Calculated properties

We ran r2SCAN+rVV10 on initially clean Cu(110) after adsorption of 2.8 Br atoms per nm² (0.72 nm² cell) (remark: from a provisional projection) and found that its pre-modification mean ICOHP of the Cu-Cu back bonds that survive, at surface Cu that becomes bonded to 1 added Br is -0.93 eV and its post-modification mean ICOHP of surviving Cu-Cu back bonds at surface Cu bonded to 1 added Br is -0.85 eV.